Simulation summary

r2SCAN+rVV10 shifted to the HSE06 gap gives C18H28CuN6O10 (space group P-1) a n∞ of 1.69, a high-frequency dielectric constant of 2.86, a refractive index at 589 nm of 1.75, a birefringence in the long-wavelength limit of 0.319, a double refraction for 589 nm light of 0.397 and a photon energy hν at the 1 per micron onset of direct absorption of 2.25 eV.
r2SCAN predicts that CsGaO₂ (space group Pbca, No. 61) has an average volume per atom of 17.8 A^3/atom.